Simulation summary

According to hybrid DFT (HSE06), MnAlSi (space group I4mm, No. 107) has a computed least direct gap of 2.32 eV. According to hybrid DFT (HSE06), Ge5NbOF15 (space group P1, No. 1) has a computed least direct gap of 4.69 eV and a computed band gap with spin-orbit coupling of 4.65 eV.